Simulation summary

Crystal, Symmetry, Case, Theory, Remark, Highest power factor over relaxation time (300 K) [×10¹⁰ W/(m K² s)], Highest power factor over relaxation time (600 K) [×10¹⁰ W/(m K² s)], Highest power factor over relaxation time (900 K) [×10¹⁰ W/(m K² s)]
mercury tin sulfide (HgSnS), "P2_1/m, no. 11", mobile holes (h⁺), r²SCAN with spin–orbit coupling, "The undoped crystal's own electrons and holes change the coefficient by 10 μV/K or more up to 10²⁰ per cm³ at 300 K, up to 10²⁰ at 600 K and up to 10²⁰ at 900 K, and the second set's often at heavier doping and lower temperature too. Those values hang on the overlap, and on giving electrons and holes the same relaxation time. r2SCAN can close a real gap. HSE06 gives these bands no gap", 9.3, 21, 29